Calculated properties

formula & symmetry & functional & formation energy with respect to competing phases [meV atom⁻¹] & cohesive energy [eV per atom] & electronic density of states at the Fermi level N(EF) [per eV per atom] \\
\hline
CuSn3As5 & #8 & r2SCAN+rVV10 & 39 & 3.36 & 0.17 \\